Computed values

At the PBEsol level, the band of the Mo-Cl stretch of Cl bonded to Mo (mixed with the wag of NH2 bonded to Si; 2 modes per cell) at the reacting site after the step N-H* + MoO2Cl2 → N-MoO2Cl* + HCl on Si(100)-(2×1), with one NH2 and one H on each dimer, and every NH2 on the same side of the row (1.2 nm² cell) (remark: not checked against measurements; the product may have lower forms) shows an infrared intensity (per cell, field normal to the surface) of 23 km/mol.
According to PBEsol, the band of the Si-O stretch of OH bonded to Si (mixed with the bend of OH bonded to Si; motion of the slab's own bonds; 4 modes per cell) at the reacting site before the step O-H* + SiH2I2 → O-SiH2I* + HI on (101) surface of α-cristobalite SiO2 with 4.9 Q³ silanols/nm² (A_cell = 1.6 nm²) (remark: not checked against measurements) has an infrared intensity (per cell, field normal to the surface) of 300 km/mol.
According to r²SCAN+rVV10, the band of the N-H stretch of weakly hydrogen-bonded NH bonded to two Si (one mode per cell) at the reacting site before the step N-H* + SiMe2(NMe2)2 → N-SiMe2(NMe2)* + HNMe2 on β-Si3N4(0001) (NH2: 6.0 nm⁻², NH: 6.0 nm⁻²) (A_cell = 1.5 nm²) (remark: not checked against measurements) has an infrared intensity (per cell, field normal to the surface) of 11 km/mol.